monoclinic Cd4S2SeTe (space group Pm) / GGA-PBEsol (remark: doubtful: the gap is so narrow that the bands may be inverted) / direction-averaged hole mass mh (harmonic mean) 0.147 mₑ
CaCO3 (space group Pnma), +1% biaxial strain in the (010) plane / GGA-PBE (remark: doubtful) / direction-averaged hole mass mh (harmonic mean) 2.907 mₑ